DFT results

Q: What does GGA-PBEsol give for InGaAlN3 [Cm]?
A: The static relative permittivity is 11.

Task: estimate the GGA-PBE result for InAlO3 [R3c].
Answer: static relative permittivity 14

Task: estimate the GGA-PBEsol result for ScInGaN3 [P3m1].
Answer: static relative permittivity 46

Q: What does GGA-PBEsol give for Li4SO [P4/mmm]?
A: The static relative permittivity is 12.